Q: What does one-shot HSE06 on r²SCAN+rVV10 orbitals and geometries give for a freestanding (001)-oriented antipolar Pbca Hf₀.₅Zr₀.₅O₂ thin film with a thickness of 6 cation layers (indexed on a 10.0 × 5.2 × 5.1 Å cell, Hf and Zr in alternate planes, bare, 1 Sr for Hf and 1 O vacancy per 53 Å² cell, dopants in the outermost cation layer) (remark: not checked against measurements; the k-mesh can miss a band edge)?
A: The ionisation energy I for the face near the dopant sites is 7.10 eV, the ionization energy at the surface far from the dopants is 7.79 eV, the electron affinity (E_vac − E_C), near-dopant face is 2.01 eV, the E_vac − E_CBM at the far surface is 2.71 eV and the calculated E_g (counting any surface states) is 5.08 eV.

Task: estimate the one-shot HSE06 on r²SCAN+rVV10 orbitals and geometries result for a free-standing ZrO₂ slab (parent phase: tetragonal P42/nmc, orientation: (101), cation layers: 6) (Miller indices referred to a 3.6 × 3.6 × 5.2 Å cell, clean surfaces, 1 Ca substituting for Zr and 1 O vacancy per 45 Å² cell, dopants in the central layers) (remark: not checked against measurements; the doped film is only metastable; the k-mesh can miss a band edge).
Answer: ionization energy of the surface with the higher vacuum level 7.89 eV, ionization energy of the surface with the lower vacuum level 7.61 eV, depth of the conduction band minimum below the higher of the two surface vacuum levels 2.43 eV, lower-vacuum-level-side electron affinity 2.14 eV and calculated E_g (counting any surface states) 5.46 eV

Task: estimate the r²SCAN+rVV10 result for an unsupported 10-cation-layer slab model of the rutile (P42/mnm) SnO₂ (001) surface (HF adsorbed on both faces, 1 per 23 Å² on each) (remark: not checked against measurements; sensitive to the arrangement of H; the k-mesh can miss a band edge).
Answer: ionization energy of the surface with the higher vacuum level 8.56 eV, ionization energy of the surface with the lower vacuum level 8.50 eV, depth of the conduction band minimum below the higher of the two surface vacuum levels 6.46 eV, lower-vacuum-level-side electron affinity 6.40 eV and calculated E_g (counting any surface states) 2.09 eV

Task: estimate the one-shot HSE06 on r²SCAN+rVV10 orbitals and geometries result for a free-standing (010) film of 6 cation layers cut from polar orthorhombic (Pca21) HfO2 (polar axis c, 2×1 cell, bare, doped with 2 Y for Hf and 1 O vacancy per 53 Å² cell, dopants in the second cation layer at the face with the higher vacuum level before doping) (remark: not checked against measurements; the k-mesh can miss a band edge).
Answer: E_vac − E_VBM at the face with the higher vacuum level before doping 8.46 eV, vacuum level minus VBM at the face whose vacuum level was lower before doping 8.93 eV, electron affinity of the surface that had the higher vacuum level before doping 2.88 eV, electron affinity at the face with the lower vacuum level before doping 3.34 eV and calculated E_g (counting any surface states) 5.58 eV

Q: What does r²SCAN+rVV10 give for a freestanding (100)-oriented antipolar Pbca Hf₀.₅Zr₀.₅O₂ thin film with a thickness of 6 cation layers (hkl for a 10.0 × 5.2 × 5.1 Å cell, Hf/Zr planes alternating, +2 O (peroxide) per face per 27 Å²) (remark: not checked against measurements; the k-mesh can miss a band edge)?
A: The VBM depth below the mean vacuum level of the two faces is 8.00 eV, the EA (average of both surfaces) is 4.88 eV and the calculated E_g (counting any surface states) is 3.13 eV.

Task: estimate the r²SCAN+rVV10 result for a free-standing (110) film of 10 cation layers cut from rock salt (Fm-3m) ZnO (2×2 cell, with 5 H2O taken up on each face per 51 Å² cell) (remark: the same calculation in HSE06 missed its lab check; some molecules are loosely bound and turn easily; sensitive to the arrangement of H; the k-mesh can miss a band edge).
Answer: bulk-referenced ionization potential (average of the two surfaces) 5.29 eV

Q: What does one-shot HSE06 on r²SCAN+rVV10 orbitals and geometries give for an isolated slab of 7 cation layers cleaved from bulk α-Al₂O₃ (corundum, R3̄c) along the (0001) plane (indexed on a 4.8 × 4.8 × 13.0 Å cell, 2×2 cell, bare, 1 La for Al per 78 Å² cell, dopants in the middle layers) (remark: not checked against measurements; the k-mesh can miss a band edge)?
A: The ionization energy of the surface with the higher vacuum level is 7.21 eV, the ionization energy of the surface with the lower vacuum level is 6.54 eV, the depth of the conduction band minimum below the higher of the two surface vacuum levels is 1.85 eV, the lower-vacuum-level-side electron affinity is 1.18 eV and the calculated E_g (counting any surface states) is 5.36 eV.

Task: estimate the one-shot HSE06 on r²SCAN+rVV10 orbitals and geometries result for a free-standing (010) film of 6 cation layers cut from non-polar orthorhombic (Pbcn) HfO2 (indexed on a 4.9 × 5.7 × 5.2 Å cell, with 1 H2O taken up on each face per 25 Å² cell) (remark: not checked against measurements; it may have no barrier to the lower form; sensitive to the arrangement of H; only metastable; the k-mesh can miss a band edge).
Answer: VBM depth below the mean vacuum level of the two faces 7.86 eV, EA (average of both surfaces) 1.51 eV and calculated E_g (counting any surface states) 6.36 eV

Q: What does r²SCAN+rVV10 give for a free-standing (101) film of 6 cation layers cut from tetragonal (P42/nmc) ZrO2 (indexed on a 3.6 × 3.6 × 5.2 Å cell, with 2 H2O taken up on each face, doped with 1 Ti for Zr per 45 Å² cell, dopants in the second cation layer) (remark: not checked against measurements; sensitive to the arrangement of H; the k-mesh can miss a band edge)?
A: The ionisation energy I for the face near the dopant sites is 6.81 eV, the ionization energy at the surface far from the dopants is 6.64 eV, the electron affinity (E_vac − E_C), near-dopant face is 3.19 eV, the E_vac − E_CBM at the far surface is 3.02 eV and the calculated E_g (counting any surface states) is 3.62 eV.

Q: What does r²SCAN+rVV10 give for a vacuum-separated ZrO₂ (111) slab containing 5 cation planes and constructed from the non-centrosymmetric orthorhombic structure (space group Pca2_1) (polar axis along c, each face with 1 × (2 N substituted for 3 O) per 46 Å² surface cell) (remark: not checked against measurements; the k-mesh can miss a band edge)?
A: The ionization potential E_vac − E_VBM at the positively polarized surface is 4.96 eV, the E_vac − E_CBM at the positive polar face is 2.08 eV, the P− surface electron affinity is 3.14 eV and the calculated E_g (counting any surface states) is 2.88 eV.

Task: estimate the r²SCAN+rVV10 result for an unsupported 6-cation-layer slab model of the rutile (P42/mnm) TiO₂ (110) surface (2×1 surface cell, unpassivated surfaces, 1 Sr_Ti and 1 V_O per 38 Å² supercell, dopants in the central layers of the slab) (remark: not checked against measurements; the k-mesh can miss a band edge).
Answer: ionization energy of the surface with the higher vacuum level 7.79 eV, ionization energy of the surface with the lower vacuum level 7.27 eV, depth of the conduction band minimum below the higher of the two surface vacuum levels 5.60 eV, lower-vacuum-level-side electron affinity 5.07 eV and calculated E_g (counting any surface states) 2.19 eV

Q: What does one-shot HSE06 on r²SCAN+rVV10 orbitals and geometries give for a substrate-free (100) slab of 6 cation planes cut from body-centered tetragonal AlN (space group P42/mnm) (Miller indices referred to a 5.3 × 5.3 × 3.1 Å cell, 2×1 surface cell, 2 H₂O adsorbed per 33 Å² cell on each surface) (remark: this method missed its lab check; sensitive to the arrangement of H; the k-mesh can miss a band edge)?
A: The bulk-referenced ionization potential (average of the two surfaces) is 7.16 eV.

Task: estimate the r²SCAN+rVV10 result for a free-standing (210) film of 4 cation layers cut from brookite (Pbca) TiO2 (indexed on a 9.2 × 5.4 × 5.1 Å cell, with 7 H2O taken up on each face per 73 Å² cell) (remark: the same calculation in HSE06 missed its lab check; some molecules are loosely bound and turn easily; sensitive to the arrangement of H; the k-mesh can miss a band edge).
Answer: bulk-referenced ionization potential (average of the two surfaces) 6.75 eV

Q: What does one-shot HSE06 on r²SCAN+rVV10 orbitals and geometries give for a vacuum-separated HfO₂ (010) slab containing 6 cation planes and constructed from the non-centrosymmetric orthorhombic structure (space group Pca2_1) (polar axis c, 2×1 cell, bare, doped with 1 La for Hf and 1 interstitial H per 53 Å² cell, dopants in the outermost cation layer at the face with the higher vacuum level before doping) (remark: not checked against measurements; the k-mesh can miss a band edge)?
A: The E_vac − E_VBM at the face with the higher vacuum level before doping is 6.97 eV, the vacuum level minus VBM at the face whose vacuum level was lower before doping is 8.89 eV, the electron affinity of the surface that had the higher vacuum level before doping is 1.48 eV, the electron affinity at the face with the lower vacuum level before doping is 3.40 eV and the calculated E_g (counting any surface states) is 5.49 eV.

Q: What does r²SCAN+rVV10 give for a vacuum-separated Hf₀.₅Zr₀.₅O₂ (100) slab containing 6 cation planes and constructed from the non-centrosymmetric orthorhombic structure (space group Pca2_1) (polar axis c, Hf and Zr in alternate planes, 1×2 cell, bare, doped with 1 Ce for Hf per 51 Å² cell, dopants in the middle layers) (remark: not checked against measurements; the k-mesh can miss a band edge)?
A: The E_vac − E_VBM at the face with the higher vacuum level before doping is 7.58 eV, the vacuum level minus VBM at the face whose vacuum level was lower before doping is 7.34 eV, the electron affinity of the surface that had the higher vacuum level before doping is 5.72 eV, the electron affinity at the face with the lower vacuum level before doping is 5.48 eV and the calculated E_g (counting any surface states) is 1.86 eV.

Q: What does r²SCAN+rVV10 give for an unsupported w-GaN(101̄0) film (P6_3mc, 6 cation layers) (2×1 cell with bare faces: 1 In substituted for Ga, 33 Å² cell, dopant layer = 2nd cation layer from the surface) (remark: not checked against measurements; the k-mesh can miss a band edge)?
A: The ionisation energy I for the face near the dopant sites is 5.74 eV, the ionization energy at the surface far from the dopants is 5.91 eV, the electron affinity (E_vac − E_C), near-dopant face is 3.92 eV, the E_vac − E_CBM at the far surface is 4.10 eV and the calculated E_g (counting any surface states) is 1.81 eV.